formula	case	functional	remark	energy barrier measured from the isolated adsorbed reactants [eV]
reaction Ru(chd)* + O* → Ru* + cyclo[CH(O)CH2CH2CHCHCH]* on Ru(10-11)	chd: 1,3-cyclohexadiene	r²SCAN+rVV10//rev-vdW-DF2	the same calculation in rev-vdW-DF2 missed its lab check; the saddle is only one stage's, and another may be higher; DFT didn't follow the whole path	2.01